At the SevenNet-0 (machine-learned potential) level, TaNbW2 (Pmmm) (biaxially strained by +3% in the (001) plane) shows an E_strained − E_unstrained of 20.07 meV per atom and an average in-plane stress (tensile positive) of 6.131 GPa. At the rigid-ion Morse (force field) level, Ba3ZrTi2O9 (Pmm2) (+3% (010) biaxial strain, out-of-plane dimension fixed) (remark: doubtful) shows an E_strained − E_unstrained of 26.21 meV per atom and an average in-plane stress (tensile positive) of 9.259 GPa. According to DFT-r2SCAN, Rb2Al2PbSn (P4mm) (applied [110]–[001] shear of +4.5%) has an E_strained − E_unstrained of 1.894 meV per atom and a tangential stress of 0.397 GPa. According to PET-OMat-S (machine-learned potential), Co3RuAg6Cu6 (Pm) (uniaxial [100] strain of +0.5%) has an E_strained − E_unstrained of 0.125 meV per atom and an axial stress under uniaxial loading (tensile positive) of 0.579 GPa. At the r²SCAN+D3(BJ)-ATM level, Y3ScO6 (R3) (uniaxial [0001] strain of -0.8%) shows an E_strained − E_unstrained of 0.402 meV per atom and an axial stress under uniaxial loading (tensile positive) of -1.175 GPa. According to PET-MAD-S 1.6 (machine-learned potential), CdSiN2 (I-42d) (biaxially strained by -2.4% in the (001) plane) has an E_strained − E_unstrained of 10.46 meV per atom and an average in-plane stress (tensile positive) of -5.960 GPa. At the DFT (LDA) level, an atomically thin sheet of TiS2 (both in-plane lattice constants changed by +3%) shows an E_strained − E_unstrained of 15.02 meV per atom and an avg. in-plane σ2D (tension > 0) of 2.685 N/m. According to PET-MAD-S 1.6 (machine-learned potential), Sr2IrPtGa4 (Amm2) (biaxially strained by +1.5% in the (001) plane) has an E_strained − E_unstrained of 4.481 meV per atom and an average in-plane stress (tensile positive) of 2.201 GPa.